First-principles data

According to RPBE, diffusion of the Al self-interstitial along the Σ3 (112)[1-10] symmetric tilt grain boundary in CsCl-type RuAl (remark: not checked against measurements; the defect's lowest form includes an antisite, and might come apart) has a segregation energy from the same defect in bulk RuAl (negative if bound) of -1.11 eV.